| Compound | Case | Theory | Remark | Carbon-13 contact hyperfine coupling [MHz] | ¹³C anisotropic hyperfine parameter b (A∥ = a + 2b) [MHz] |
|---|---|---|---|---|---|
| 4H-silicon carbide | Si-site Rh (Rh_{Si}), 4H polytype, charge -1, spin 1, on the hexagonal site of Si, about Cs symmetry, nucleus: C with 4 Si at 1.88 to 1.90 Å, 4.76 Å from the atom with the most spin | r2SCAN on HSE06 geometries | the ground state is unsure; in a test radical the isotropic part was over 25% off the all-electron value | 9.99 | 1.07 |